Calculated properties

Ca2AlTaO6 in P21/c was studied in HSE06, where its formation enthalpy equals -3.2 eV atom⁻¹.